Computed values

| Formula | Symmetry | Case | Method | Remark | Result | expt. |
|---|---|---|---|---|---|---|
| hexagonal NiWP | P6̄2m, hexagonal | -2.4% axial strain in the [0001] direction | DFT (PBEsol) | - | density of states within about 0.2 eV of the Fermi energy 0.684 states/eV per atom; strain energy 4.758 meV/atom; uniaxial stress σ (positive in tension) -4.737 GPa | - |
| triclinic ordered FeSi₄As₁.₅P₂.₅ | P1, triclinic | P1 chemical order, 47% hetero-pairs | MS0 | doubtful: it includes the strain energy of another functional's geometry | formation enthalpy -0.18 eV atom⁻¹ | - |
| TlInP2S6 | P21 | - | DFT (PBEsol) | - | electron band mass 1.13 m_0 | - |
| monoclinic C₃H₅AuClN | P2₁/m, monoclinic | - | HSE06+D3(BJ) | - | incompressibility 9 GPa | - |
| TiNb2Si3Ge3 | C2 | - | DFT (PBEsol) | - | average volume per atom 15.0 Å³/atom | - |
| La3Pd4Si4 | Immm | - | HSE06 hybrid DFT | - | density of states within about 0.4 eV of the Fermi energy 0.512 states/eV per atom | - |
| O | Cmme | - | optB88-vdW | - | reciprocal of the direction-averaged inverse hole effective mass 1.550 m_0 | - |
| tetragonal Al₂Ir₂Fe₂MnTi | P4̄m2, tetragonal | P4̄m2 chemical order, 100% hetero-pairs | DFT (PBEsol) | - | lattice parameter a 4.153 angstrom; unit-cell edge length c 5.863 angstrom; ρ 10.72 g cm⁻³; ⟨d_NN⟩ 2.530 angstrom | - |
| tetragonal GaNi₅Si | P4/mmm, tetragonal | - | r2SCAN meta-GGA | - | ρ 8.050 g cm⁻³; ⟨d_NN⟩ 2.328 angstrom; lattice parameter a 3.631 angstrom; unit-cell edge length c 6.123 angstrom; ⟨d_NN⟩ (Ga site, 12-fold coordination) 2.520 angstrom | - |
| hexagonal ZrCsI₃ | P6₃/mmc, hexagonal | - | DFT (PBEsol) | - | density of states within about 0.2 eV of the Fermi energy 0.620 states/eV per atom | - |
| Ca2N2Cl | C2/c | - | BLYP | - | density of states within about 0.2 eV of the Fermi energy 0.367 states/eV per atom | - |
| rhombohedral Pd₄Ni₃Co | R3m, rhombohedral | - | MACE-MPA-0 (machine-learned potential) | - | Hill shear modulus 71.57 GPa; modulus of elasticity (Hill average) 189.1 GPa; C11 287.3 GPa; C12 127.6 GPa; C13 108.9 GPa; C33 317.2 GPa | - |
| trigonal MoSnPtS₆ | P3m1, trigonal | at the lattice parameters of PtSnMoSe₆ | r2SCAN+rVV10 | - | computed bandgap energy 0.00 eV | - |
| rhombohedral PbCaF₆ | R3̄, rhombohedral | - | HSE06+BSE | - | binding energy E_bind of the lowest momentum-direct exciton 1.621 eV; energy of the first bright exciton 3.156 eV; index of refraction n at a wavelength of 589 nm accounting for electron-hole attraction 1.786 | - |
| tetragonal Ga₂CuFe | P4/mmm, tetragonal | - | r2SCAN meta-GGA | doubtful: it relaxed to a cell whose proportions differ from the given one's by over 8% | density of states within about 0.2 eV of the Fermi energy 0.348 states/eV per atom; Fermi-surface average of v_F 6.059 10⁵ m/s; DOS spin polarization near E_F -19.70 %; largest single-site spin moment (m_max) 2.458 μ_B | - |
| tetragonal AlNiCo | I4mm, tetragonal | - | revTPSS | - | average volume per atom 11.2 Å³/atom | - |
| monoclinic Ag₅Sc | C2/m, monoclinic | +2% equibiaxial strain in (010) | HSE06 hybrid DFT | doubtful | strain energy 2.354 meV/atom | - |
| tetragonal Li₂CsCl₃ | P4̄m2, tetragonal | - | AM05 | - | Hill shear modulus 9.57 GPa; modulus of elasticity (Hill average) 24.63 GPa; C11 35.53 GPa; C12 8.97 GPa; C13 15.33 GPa | - |
| tetragonal ZnSn₄Te₅ | I4/mmm, tetragonal | - | PET-OMat-S (machine-learned potential) | - | formation enthalpy -0.25 eV atom⁻¹ | - |
| Ca2BO3F | R-3c | on the lattice of Cd2BO3F | B3LYP | - | computed E_g^dir 5.559 eV | - |
| orthorhombic Mn₂N | Pnnm, orthorhombic | -1% equibiaxial strain in (001) | MS0 | - | density of states within about 0.2 eV of the Fermi energy 0.504 states/eV per atom; DOS spin polarization near E_F -14.80 %; largest single-site spin moment (m_max) 2.390 μ_B; strain energy 3.666 meV/atom; mean in-plane stress σ_∥ (positive = tensile) -4.016 GPa | unstrained Mn2N (orthorhombic, Pbcn): ordered moment 1.6 μB (for Mn, 120 K) |
| Na2MnTeO6 | R3 | spins ferromagnetic | DFT (PBEsol) | - | net magnetization 0.30 Bohr magnetons per atom | - |
| monoclinic C₇H₉N | C2/c, monoclinic | P = 3 GPa | HSE06+D3 | - | maximum distance from N to its first-shell neighbors 1.327 angstrom; (V − V_0)/V_0 -15.83 % | - |
| rhombohedral PbRbBr₃ | R3̄c, rhombohedral | - | HSE06 hybrid DFT | - | formation enthalpy -1.42 eV atom⁻¹ | - |